Calculated properties

RPBE gives interstitial F next to a vacancy of Cu in CuAl2 in I4/mcm (remark: not checked against measurements; only metastable, as the same atoms are lower as a pair) a formation energy relative to that of F's most stable site (extreme Cu-rich limit, where a native defect costs no energy) of 1.37 eV, a formation energy relative to that of F's most stable site (extreme Al-rich limit, where a native defect costs no energy) of 0.62 eV and a formation energy relative to that of F's most stable site (chemical potentials midway between their two extremes) of 1.00 eV. r²SCAN+rVV10 gives the reaction S(g) → S(surface) on bare TiN(100) following sulfur adsorption, 8.4 × 10¹⁴ cm⁻² S added (0.71 nm^2 surface supercell) (remark: not checked against measurements; a rebuilt layer, which a real surface needn't reach; the slab may be too thin) a mean reaction energy (from zero up to this coverage) of -3.83 eV. rev-vdW-DF2 gives the band of the Al-N stretch of NH2 bonded to Al (mixed with the motion of the slab's own bonds; rock of NH2 bonded to Al; 5 modes per cell) at the reacting site after the step N-H* + HfCl4 → N-HfCl3* + HCl on AlN(10-10) slab with a single H adsorbed on every top-layer N and a single NH2 on every top-layer Al (supercell cross-section 0.9 nm²) (remark: the product may have lower forms) a mean length of the stretching bonds of 1.833 Å. r²SCAN+rVV10 predicts that the etch step *HfF + HF(g) → *HfF-F + H (on 1 O), where F is shared with Hf (HF splitting its H-F bond; once the site has reacted with 1 HF) on clean monoclinic HfO2(-111) surface (1.31 nm^2 surface supercell) has a zero-point correction to the adsorption energy before reaction of 0.06 eV and a zero-point correction to the reaction energy (from the separated reactants to the product) of 0.12 eV. RPBE//r²SCAN+rVV10 predicts that the etch step *Ta + *Br → TaBr(g) (the Ta is an adatom, and takes Br from the terrace) on Ta(110) with 0.8 Br per nm² on its terrace (1.23 nm² cell) (remark: not checked against measurements; its electronic state is in doubt; the product is barely a minimum) has a reaction energy (to the adsorbed products, before desorption) of 0.40 eV. r²SCAN ΔSCF on r²SCAN+rVV10 geometries predicts that a Cl atom (in AlCl2; bonded to Al; one of 2 alike) of the adsorbed product of the step AlCl3 → AlCl2* + Cl* on bare Ge(100), with buckled dimers (p(2×2)) (coverage 0.78 per nm²) (remark: its lab check passed, but had no case like this; the product may have lower forms) has a core-level Cl 2p3/2 binding energy (from the vacuum level of the adsorbate-free surface, calibrated to one measured line) of 203.17 eV. r²SCAN+rVV10 on r²SCAN geometries predicts that La interstitial in hydrogenated amorphous silicon carbonitride (a-SiCN:H, 39 at.% H) (q = +1, E_F = E_g/2 above the VBM, average of the lowest-energy sites of all cells) (remark: not checked against measurements; the glass is a bond-switching model) has a solution energy (against bulk La) of -1.27 eV. r²SCAN+rVV10 gives the band of the rock of CH2 bonded to C and Ru (mixed with the rock of CH3 bonded to C; the lower in wavenumber of 2 such; one mode per cell) at the reacting site after the step Ru(dmbd)(CO)3 → Ru(dmbd)(CO)2* + CO* (dmbd = 2,3-dimethylbutadiene) on bare Mo(110) (1.1 nm² cell) (remark: such values missed their lab check in r2SCAN+rVV10; the product may have lower forms) a harmonic wavenumber of 995 cm-1 and a harmonic wavenumber with D in place of H of 764 cm-1.